Q: What does r²SCAN give for the (041) surface of Ac7Rh5 in Cmcm?
A: The workfunction is 2.46 eV.

Q: What does HSE give for BiTbSe₃ in Pnma (remark: 4f levels left out)?
A: The calculated E_g (direct) is 1.99 eV.

Task: estimate the r²SCAN result for the (110) surface of Ho2Ge2O7 in Fd-3m.
Answer: surface energy per unit area 1.39 J/m²

Q: What does r²SCAN+rVV10 give for the AlRb₆Sb₃(100) surface in P2₁/m?
A: The surface energy per unit area is 0.31 J/m².

Task: estimate the r²SCAN result for ZrNb3N6 in P21/m.
Answer: average volume per atom 11.0 Å^3/atom

Q: What does r²SCAN, against HSE06's band edges give for a substitutional Mn impurity at the Ti site in brookite (titanium dioxide)?
A: The donor level below the CBM is 3.24 eV, the acceptor ionization energy is 2.60 eV and the trap depth of the deepest defect level, relative to the nearest band edge is 1.27 eV.

Q: What does HSE give for Nb₂BaO₄ in Pbcm?
A: The net magnetization is 0.00 μB per atom.

Q: What does QSGW with the vertex give for ordered ZnGe₀.₅Si₀.₅N₂ in P2₁?
A: The vertex-corrected QSGW band gap is 5.05 eV and the smallest direct gap in vertex-corrected quasiparticle self-consistent GW is 5.05 eV.